zinc oxide (ZnO), complex of a substitutional silicon impurity at the zinc site and a zinc vacancy, charge +1, spin 1/2, about C1 symmetry, nucleus: Zn with 4 O at 1.94 to 2.00 Å, 2.0 Å from the atom with the most spin, the higher in isotropic coupling's size of 2 such by DFT-HSE06 -> quadrupole coupling constant of ⁶⁷Zn 16.7 MHz, η_EFG 0.36, N↑ − N↓ in the atom's Voronoi cell 0.006 electrons, s-projected spin magnetization within the atom's PAW sphere -0.005 electrons, PAW-sphere p spin population of the atom -0.006 electrons, d-orbital spin population in the atom's PAW sphere 0.016 electrons